Calculated properties

Q: What does LDA give for Co2AgCu (P4mm, tetragonal)?
A: The magnetization M is 0.73 μ_B/atom.

Task: estimate the PBEsol+D3(BJ) result for C32H26P2O4 (P-1, triclinic).
Answer: theoretical bandgap energy 1.01 eV